Calculations on O3 on clean Si0.5Ge0.5(100)-p(2×2) with buckled dimers (coverage 0.82 per nm², reacted: split into 3 × O (on Si), 2 O-O bonds opened) with rev-vdW-DF2//r2SCAN+rVV10 (remark: the same calculation in r2SCAN+rVV10 missed its lab check; one random arrangement of the alloy; other products may be lower) yield an E_ads for reactive adsorption from the gas phase (negative if exothermic) of -12.09 eV.
With DFT (LDA), we obtain for tetragonal (P42/nmc) ZrO2 with Al on 18.8% of the cation sites and compensating vacancies on 4.69% of the O sites (stress-free, one quasi-random Zr26Al6O61 cell) (remark: not checked against measurements; the tetragonal cell is distorted, and is tetragonal only on average) a ⟨ε∞⟩ of 5.05.
Calculations on the reaction SiI* → I* + Si* on Si-terminated PtSi(011) (axes b < a < c) with RPBE//rev-vdW-DF2 (remark: not checked against measurements) yield a reaction energy with each species adsorbed separately of -0.32 eV.
With rev-vdW-DF2, we obtain for PH3 adsorbed on the Cu(111) surface a change in zero-point vibrational energy (ZPVE) upon adsorption of 0.07 eV, an adsorbate net charge from Bader charge analysis of 0.14 e, a work-function difference between the surface with and without the adsorbate, one adsorbate per 0.9 nm² of -0.77 eV and an ω_max of the adsorbate (harmonic) of 2338 cm⁻¹.
With RPBE, we obtain for substitutional P on the Al site at the Σ3 (112)[1-10] symmetric tilt grain boundary of CsCl-type RuAl (Γ = 1/0.87 atoms/nm²) (remark: not checked against measurements) an E_seg,min (from a substitutional site in bulk RuAl, negative if bound) of 0.01 eV.
Calculations on a Re atom occupying a Zn lattice site (Re_{Zn}) in ZnTe (zinc telluride) with DFT-HSE06 (remark: a charge may not be stable) yield an emission bandwidth at 300 K for hole capture by a center of charge -1 of 0.23 eV.
With transition-state theory on CCSD(T)//PBE0-D3(BJ), we obtain for the gas-phase reaction Ta(OMe)5 + SiH4 → TaH(OMe)4 + SiH3(OMe) (remark: not checked against measurements; the saddle lies below the separated products) a log10(k′/s⁻¹), with k′ the pseudo-first-order rate constant at 100 Pa co-reactant and 200 °C of -1.8, a log10(k′/s⁻¹), with k′ the pseudo-first-order rate constant at 100 Pa co-reactant and 300 °C of -1.2 and a log10(k′/s⁻¹), with k′ the pseudo-first-order rate constant at 100 Pa co-reactant and 400 °C of -0.8.
With rev-vdW-DF2//r2SCAN+rVV10, we obtain for the reaction ZrCl2* + 2 F* → Zr vacancy + ZrF2Cl2(g) at a top Zr atom (originally bonded to 6 F) on β-ZrF4 (100) facet (periodic surface cell, 1.54 nm² in area) (remark: not checked against measurements) an etch product desorption energy of 2.37 eV.
With DFT-r2SCAN, we obtain for a Sb atom occupying an In lattice site (Sb_{In}) in InAs (indium monoarsenide) (net charge +2 e) (remark: the host's gap nearly or wholly closes in this functional) a diagonal element of the isotropic on-site force-constant matrix of Sb of 9.9 eV/Å².
With r2SCAN+rVV10//rev-vdW-DF2, we obtain for CH3OH* → CH3O* + H* on the Si-terminated C54-TiSi2(111) surface (remark: not checked against measurements) a reaction energy with each species adsorbed separately of -0.86 eV.
Calculations on a shorted capacitor of wurtzite Al0.67Sc0.33N (0001) between Au(111) electrodes (8 cation planes thick, ordered alloy with zigzag chains of the rarer cation, fcc Au strained to fit the film, abrupt single-domain model) with RPBE on r2SCAN+rVV10 geometries (remark: not checked against measurements; an electrode reconstructed) yield an out-of-plane electric field E_film (negative if opposed to the polarization P) of -3.8 MV/cm.
With PBE0-D3(BJ)/SMD//B3LYP-D4 with no outer waters, we obtain for the aqueous equilibrium [Pb(H2O)6]²⁺ + C2H4O7P2⁴⁻ ⇌ [Pb(C2H4O7P2)(H2O)]²⁻ + 5 H2O (ligand, in any protonation state: 1-hydroxyethane-1,1-diphosphonate) (remark: the same calculation in ωB97M-V/SMD missed its lab check; the method's mean absolute error on like measurements is 8.8 log units) a log stability constant (log₁₀ K) at 25 °C of 34.8.
Calculations on the band of the Hf-O stretch of O bonded to Ge and Hf (mixed with the Ge-O stretch of O bonded to Ge and Hf; one mode per cell) at the reacting site after the step O-H* + HfCl4 → O-HfCl3* + HCl on OH/H-terminated Ge(100)-(2×1) (one of each per dimer, all OH on the same side of the dimer row) (computational cell 1.3 nm² in area) with rev-vdW-DF2 (remark: not checked against measurements; the product may have lower forms) yield an IR intensity per cell with the field normal to the surface of 130 km/mol.
With r2SCAN+rVV10, we obtain for one H2 molecule on free-standing monolayer h-BN with a ten-atom hole (two fused rings) whose 8 rim atoms each carry one H (the relaxed defect's two sides differ, and one is called the upper, at the transition state for passing through) a harmonic wavenumber ν̃ of the highest-frequency guest mode (rigid membrane) of 4409 cm⁻¹, a 2nd highest harmonic vibrational frequency of the guest (sheet fixed) of 402 cm⁻¹, a 3rd highest harmonic wavenumber of the guest with the sheet frozen of 265 cm⁻¹, a ν_harm of the permeant's 4th highest vibration with the membrane immobilised of 228 cm⁻¹, a ν_harm of the permeant's 5th highest vibration with the membrane immobilised of 225 cm⁻¹ and an imaginary frequency along the reaction coordinate with the sheet fixed of 211 cm⁻¹.
With rev-vdW-DF2, we obtain for C substituting for one Pd atom at a depth of 2.3 Å in Pd(111) (optimized geometry has C off its nominal site) a C height above the topmost atoms of the clean surface of -0.95 Å, a distance of C from the ideal lattice position of 2.18 Å, a nearest C–Pd separation of 1.94 Å, a QTAIM charge of C of -0.22 e and a largest host-lattice atomic displacement u_max of 0.26 Å.
With DFT-r2SCAN, we obtain for a-Ga2O3:H_i (charge -1, H coordinated to Ga at 1.52 Å, nearest-neighbour O of H at 2.41 Å) (remark: a learned potential made the glass; this method's wavenumbers just missed their lab check) a frequency of the highest harmonic H mode of 2103 cm⁻¹ and a net atomic charge of H from Bader analysis of -0.35 e.